DFT results

| crystal | case | theory | remark | result |
|---|---|---|---|---|
| TiO2 (anatase, 24 f.u.) with 2 of the Ti sites occupied by Sc and 1 of the O sites vacant | energetically preferred among sampled configurations, mechanically free | DFT-LDA | the same calculation in r2SCAN+rVV10 missed its lab check; these methods wrongly put other TiO2 phases below rutile | energy relative to the rutile phase -41.2 meV per formula unit |
| the aqueous cleavage of the Ga-O bond of Ga(OH)2(H2O)-OZn(OH)(H2O)2 (a cluster model of an oxide of In, Ga, Zn or Sn, such as IGZO or ITO) by oxalic acid | 3 further explicit waters, etchant at 1 mol/L, an alternative to the lowest path found, a path on which the metal first binds the new group | ωB97M-V/C-PCM//B3LYP-D4 | this method missed its lab check; rough, as a constrained structure stands in for a saddle; the metal has fewer neighbors than in many solids, so may react far more easily than its film; the metal may hold too few waters; ωB97M-V's barriers on metals are below measured ones; forms with a further bridge, which can be much lower, were left out | Gibbs energy barrier at 25 °C (largest rise from the reactants or any minimum reached first) 69.5 kJ/mol |
| elementary step Ni(CH2CHCH2)2* → Ni(CH2CHCH2)(CH2CCH2)* + H* on the Si termination of NiSi2(111) at 15.6 nm⁻² Ni precoverage | 1.15 nm² of surface per periodic cell | r2SCAN+rVV10//rev-vdW-DF2 | the same calculation in rev-vdW-DF2 missed its lab check on clean surfaces' barriers; an adsorbed state may be short-lived | activation barrier from the adsorbed reactant 0.89 eV |
| AlN(0001) slab with three F adatoms per four first-layer Al atoms | surface Al atom (bonded to 3 N, and to P of the adsorbate; 1.7 Å below the adsorbate-free surface's top heavy atom) beside intact adsorbed PH3, θ = 1.00 nm⁻² | PBEsol ΔSCF on r2SCAN+rVV10 geometries | its lab check passed, but had no case like this; the slab has an unscreened polarization field; the slab's own field lowers the top's lines by roughly 0.55 eV against the substrate's; its calibration, in a metal, may not carry over; a bond of the surface opens | core-level Al 2p3/2 binding energy (from the vacuum level of the adsorbate-free surface, calibrated to one measured line) 79.90 eV |
| clean Rh(111) | surface Rh atom (bonded to 9 Rh, and to F of the adsorbate; level with the adsorbate-free surface's top heavy atom; one of 5 alike) beside the adsorbed product of the step WF6 → WF5* + F*, θ = 1.01 nm⁻² | RPBE ΔSCF on r2SCAN+rVV10 geometries | its lab check passed, but had no case like this; the product may have lower forms | core-level Rh 3d5/2 binding energy (from the Fermi level, calibrated to one measured line) 306.84 eV; core-level Rh 3d5/2 binding-energy shift (relative to the substrate's own line) -0.38 eV |
| the transition state of the gas-phase reaction Hf(CH3)2Cp2 + Si(CH3)(OSiH3)3 → Hf(CH3)3Cp + Si(OSiH3)3(cyclo[CHCHCHCHCH]) | singlet path; second reactant: a molecular model of a methyl; surface modeled: a low-k organosilicate | ωB97X-D3(BJ) | - | magnitude of the imaginary frequency 176 cm-1; Hf-H distance (additional bond between the two reactants) 2.38 Å; Hf-H Mayer bond order (additional bond between the two reactants) 0.12; Hf-O distance (additional bond between the two reactants) 2.30 Å; Hf-O Mayer bond order (additional bond between the two reactants) 0.27; total Hirshfeld charge on the first reactant's atoms 0.10 e |
| Hf0.5Zr0.5O2/SiO2 on Si(001) | O atom (bonded to 1 Si at 1.59 Å and 1 Zr at 1.98 Å with an angle of 170°; 2.4 Å from the defect's centre; 0.1 Å into the amorphous SiO2 from the SiO2/Hf0.5Zr0.5O2 interface nearest the channel's lower face) at interstitial H (charge -1; 1.6 Å into the amorphous Hf0.5Zr0.5O2 from the SiO2/Hf0.5Zr0.5O2 interface nearest the channel's lower face) in a stack | HSE06 hybrid DFT | one small model of the interface; includes a wider rearrangement of the stack | intrinsic-atomic-orbital (IAO) charge of O (ground state) -0.85 e |
| bare anatase TiO2(101) | F atom (bonded to H, and to Ti of the surface; donating an H bond to O) of intact adsorbed HF, coverage 0.86 per nm² | HSE06 ΔSCF on r2SCAN+rVV10 geometries | its lab check passed, but had no case like this | core-level F 1s binding energy (from the vacuum level of the adsorbate-free surface, calibrated to one measured line) 692.57 eV |